With DFT-r2SCAN, we obtain for triclinic RbNaCoMnSe3 (P-1, #2) a crystal density of 4.06 g cm⁻³ and a cohesion energy of 3.43 eV/atom. With DFT-r2SCAN, we obtain for orthorhombic Ca3Sc (Pbcm, #57) a crystal density of 1.78 g cm⁻³, an energy above the lowest-energy combination of other phases of 28 meV/atom, a cohesion energy of 2.54 eV/atom and a density of states at the Fermi energy of 1.07 per eV per atom. Calculations on Ba2La4CuPtO10 (Cmmm) with r2SCAN+U yield a modulus of rigidity (G) of 53 GPa and a modulus of elasticity of 140 GPa. With r2SCAN+U, we obtain for Al2VO4 (P21/m) a bulk modulus K of 214 GPa. With r2SCAN+rVV10, we obtain for cubic Hg6SiPo4S4 (F-43m, #216) a formation energy from the elements of -0.13 eV/atom. With r2SCAN+rVV10, we obtain for Mo3GeAs4 (P-4n2) a calculated band-gap energy of 0.00 eV. With DFT-r2SCAN, we obtain for the (10-10) surface plane of hexagonal Fe2CoSb3 (P6_3/mmc, #194) a work function Φ of 4.66 eV. With DFT-r2SCAN, we obtain for tetragonal V4MnFe2 (I4/mmm, #139) an average volume per atom of 12.6 A^3/atom.